First-principles data

Compound; Space group; Case; Method; Remark; Result
Ga3AlP4; P-43m; Ga vacancy, in the growth that favours it most; r2SCAN with HSE06 band edges; -; formation energy in the -3 charge state with the Fermi level at the valence band maximum 6.94 eV
rutile SnO2; #136; Va_Sn–Sb_Sn center; r²SCAN; Sb_Sn–v_Sn can rearrange into a lower defect; metastable charge-state transition level (-/2-) referenced to the VBM 0.90 eV
double perovskite La2CoFeO6; #148; (11-20)-oriented surface, terminated by 2 O over O, from the bulk band edges; r2SCAN+U; -; IP 6.05 eV
SrY2Si3O10; #2; F_O, site multiplicity 2, Wyckoff letter i, coordinates 0.03, 0.71, 0.04; r2SCAN with HSE06 band edges; -; "charge-state transition level (+/-) referenced to the VBM 5.48 eV; charge-state transition level (+/-) under the CBM 1.34 eV"
ordered CuGaSe0.5S1.5; #5; N_Se, under the most favorable growth conditions for the defect; r2SCAN with HSE06 band edges; -; defect formation energy E^f for a mid-gap Fermi level 1.74 eV
Ba4BiSbO8; #65; Va_O×, Wyckoff position 8o (0.26, 0, 0.27), under O-rich conditions; r²SCAN; Another defect let the crystal relax to a form that is 3 meV per atom lower, so the crystal is unstable at 0 K; formation enthalpy 3.59 eV
Cu2CdGeTeS3; #8; Va_Te, under the most favorable growth conditions for the defect; r2SCAN with HSE06 band edges; further charges may be stable; formation energy in the 0 charge state with the Fermi level at the valence band maximum 1.35 eV
ordered Cu3Ta0.5Nb0.5S4; #115; (001)-oriented surface, terminated by a half-occupied layer of Cu over 4 S, from the bulk band edges; r²SCAN; -; CBM depth below vacuum 2.87 eV
Ca2RhZn3; #166; (0001)-oriented surface, terminated by a half-occupied layer of Rh over Ca; r²SCAN; -; mean tensile surface stress (τ11 + τ22)/2 0.1 N/m
SrNbVO6; #143; (10-10)-oriented surface, terminated by a half-occupied layer of SrO2 over V, from the bulk band edges; HSE06; -; CBM depth below vacuum 3.32 eV
BaCu2GeS4; #152; Va_Cu, under the most favorable growth conditions for the defect; r2SCAN with HSE06 band edges; -; "formation energy in the 0 charge state with the Fermi level at the valence band maximum 1.18 eV; formation energy in the -1 charge state with the Fermi level at the valence band maximum 1.28 eV"
Ba3Sc2Cr2As2O5; #139; (001)-oriented surface, terminated by As over 2 Cr; r²SCAN; -; electron work function 5.16 eV
monoclinic ZrO2; -; Ge_Zr–Al_Zr center; HSE06; "the host may rearrange around Al_Zr–Ge_Zr(+2); shallow levels aren't counted"; maximum stable charge 2 e
LaPtZn3; #63; (101)-oriented surface, terminated by Zn over LaPtZn; r²SCAN; -; E_surf 1.16 J m⁻²
ScSb3Te6; #166; Sb_Te, Wyckoff 6c, x = 0, y = 0, z = 0.21, in the chemical potential limit that most favors the defect; r2SCAN+rVV10 with HSE06 band edges; -; "formation energy in the +1 charge state with the Fermi level at the valence band maximum 0.84 eV; formation energy in the 0 charge state with the Fermi level at the valence band maximum 0.75 eV; formation energy in the -1 charge state with the Fermi level at the valence band maximum 0.76 eV"
Zn3BeO4; Pmn21; interstitial O; r2SCAN with HSE06 band edges; further charges may be stable; "no. of unpaired electrons for defect charge +1 1; no. of unpaired electrons for defect charge 0 0.00; no. of unpaired electrons for defect charge -2 0.00"
Y2B3C2; #65; (110)-oriented surface, terminated by Y over B; r²SCAN; -; mean tensile surface stress (τ11 + τ22)/2 0.8 N/m
BiO2; #15; Va_O×, Wyckoff position 8f (0.09, 0.08, 0.98), in the O-rich limit; r²SCAN; -; "formation energy before relaxation 2.81 eV; change in net magnetic moment 0.0 Bohr magnetons"
Ti2VO4; #43; (010)-oriented surface, terminated by 2 O over Ti2V; r2SCAN+U; -; "sphere-integrated magnetisation of the outermost titanium atoms 0.51 Bohr magnetons; sphere-integrated magnetisation of the outermost vanadium atoms 2.05 Bohr magnetons"
MnNbO4; #12; (100)-oriented surface, terminated by O over Nb; r2SCAN+U; -; mean tensile surface stress (τ11 + τ22)/2 1.5 N/m
InTe; #160; Sb_Te, 3a (0, 0, 0.49); HSE06; -; "charge-state transition level (0/-) referenced to the VBM 0.03 eV; charge-state transition level (0/-) under the CBM 0.99 eV"
Li2ZnSiO4; Pmn21; (120) surface, ending in Li over O, Zn, half a plane of O and LiO; r²SCAN; -; E_surf 0.79 J m⁻²
Ca2Bi; #139; (101)-oriented surface, terminated by Ca over Ca and Bi and, on the other side, terminated by Ca over Bi; r2SCAN+rVV10; -; "avg. surface energy γs 0.74 J m⁻²; average of the principal surface stresses (mean of both faces, tension positive) 0.2 N/m"
MgGa2GeN4; #121; (101)-oriented surface, terminated by a half-occupied layer of Mg over N; r²SCAN; -; E_surf 2.57 J m⁻²